DFT results

## rhombohedral potassium niobate, ε_biax = -2.25% in the (0001) plane
LAK results
elastic strain energy: 13.31 meV/atom
mean in-plane stress (negative in compression): -6.798 GPa

## W2TaCN2 (#187), at the lattice parameters of TaNb2CN2
rVV10 results
computed bandgap energy: 0.00 eV

## L11 CuPt (#166), ε_biax = +1% in the (0001) plane
r²SCAN results
ρ_0 × λ (∥ c): 16.64 10⁻¹⁶ Ω m²
elastic strain energy: 2.954 meV/atom
mean in-plane stress (negative in compression): 3.634 GPa

## TaWTiRu (F-43m)
GGA-PBEsol results
calculated density: 13.96 g cm⁻³
mean nearest-neighbour distance: 2.707 Å
unit-cell parameter a: 6.253 Å
mean bond length between the Ti site and its 8 nearest neighbours: 2.707 Å